1. Br₃GeTl [No. 148]: DFT-PBE cell volume per atom 40.7 Å3/atom
2. Cu₄MgSc [No. 216]: DFT-r2SCAN density 6.26 g cm⁻³, E_hull (compound itself excluded from the hull) -27 meV atom⁻¹, cohesive energy 3.78 eV/atom, D(E_F) 0.45 per eV per atom
3. HSc [No. 131]: DFT-r2SCAN cell volume per atom 13.3 Å3/atom
4. N₆Th₃Ti₂ [No. 139]: DFT-r2SCAN net magnetization 0.00 Bohr magnetons per atom
5. Ru₂SiZn [No. 225]: DFT-r2SCAN density 9.64 g cm⁻³, E_hull (compound itself excluded from the hull) 40 meV atom⁻¹, cohesive energy 5.04 eV/atom, D(E_F) 0.80 per eV per atom
6. Be₃Rh [No. 139]: DFT-r2SCAN cell volume per atom 9.5 Å3/atom
7. AlO₆Sn₂Ta [No. 163]: a calculation of effective masses (r2SCAN on HSE06's structure, without spin-orbit coupling) lowest hole effective mass in any crystal direction 0.43 mₑ, effective hole mass m_h* along the direction of largest mass 0.87 mₑ, energy separation between the highest and second-highest valence bands at the VBM k-point 0.99 eV, smallest splitting between the lowest and next conduction bands near the conduction band minimum 0.07 eV, smallest energy separation to the next band among states near the valence band maximum 0.59 eV, abs(E_c↑ − E_c↓) 0.00 eV
8. PtIn8Pb2 [P4/mmm]: DFT-r2SCAN density 8.67 g cm⁻³, cohesive energy 2.89 eV/atom, D(E_F) 0.432 per eV per atom
9. Cl₆MgRa₂ [No. 87]: r2SCAN+rVV10 density 4.83 g cm⁻³, cohesive energy 4.17 eV/atom
10. Br₄Hg₂O₅Sb₄ [No. 5]: r2SCAN with independent particles and HSE06's gap, where absorption reaches 1 per μm absorption onset (α = 1 μm⁻¹) 3.19 eV
11. CaCdLi [No. 62]: DFT-PBEsol cell volume per atom 24.8 Å3/atom
12. TlPb6S7 [R-3]: linear response in r2SCAN e-ph coupling parameter λ from the r²SCAN meta-GGA 0.99